Calculated properties

At the DFT-PBEsol level, tetragonal Li₆O₂BrCl (P4/mmm, No. 123) (superlattice with 1/1 periodicity) shows a G_VRH of 40.30 GPa, an E_Hill of 97.07 GPa, a Poisson's ratio (Voigt–Reuss–Hill average) of 0.204, a polycrystalline longitudinal sound velocity of 6.379 km/s, an isotropic aggregate V_S of 3.889 km/s and an elastic-constant Debye temperature T_D of 562.1 K.
At the PET-OMat-S (machine-learned potential) level, tetragonal SrCaCo₂O₄ (P4/mmm, No. 123) (superlattice with 1/1 periodicity) shows a G_VRH of 53.92 GPa, an E_Hill of 137.1 GPa, a C11 of 194.2 GPa, a C12 of 133.5 GPa, a C13 of 25.80 GPa and a C33 of 169.6 GPa.
At the PET-OMAD-S (machine-learned potential) level, monoclinic InGa₃As₂Sb₂ (Pm, No. 6) shows a G_VRH of 27.19 GPa and an E_Hill of 69.63 GPa.
At the PET-OMat-S (machine-learned potential) level, Co2Ni2SiGe3 (P1) (2 + 2 superlattice) shows a G_VRH of 63.94 GPa and an E_Hill of 168.3 GPa.